Q: What does rev-vdW-DF2 give for Rh(PF3)(ads) → Rh(ads) + PF3(ads) on Rh(111)?
A: The r(Rh···P) of the scissile bond in the transition structure is 2.81 Å, the magnitude of the TS imaginary frequency with the slab atoms held fixed is 76 cm^-1, the total net Bader charge of the adsorbed species in the TS geometry is 0.04 e and the zero-point energy correction to the forward activation energy is -0.01 eV.